Computed values

| compound | symmetry | system | functional | remark | highest optical phonon frequency at Γ [1/cm] |
|---|---|---|---|---|---|
| MnFe₂Si₃ | Cmmm | at the lattice parameters of MnFe₂Ge₃ | PET-OMat-S (machine-learned potential) | without LO-TO splitting | 359 |